Simulation summary

Crystal & Symmetry & System & Functional & Result \\
\hline
PtPdGeSi & P2_1/m, No. 11 & +1% isotropic strain within the (100) plane & r2SCAN meta-GGA & unit-cell parameter a 5.610 Å; unit-cell parameter b 3.642 Å; lattice parameter c 6.203 Å; ρ_calc 10.54 g/cm^3; mean nearest-neighbour distance 2.452 Å; shortest Si nearest-neighbour distance 2.405 Å \\
ScInN2 & R-3m & - & DFT (PBEsol) & atomic volume 11.9 A^3/atom \\
Mg2Sb3AsO12 & Cmm2, No. 35 & - & r2SCAN meta-GGA & B0 192 GPa \\
Sn2CGe & P-4m2, No. 115 & - & r2SCAN meta-GGA & atomic volume 21.9 A^3/atom \\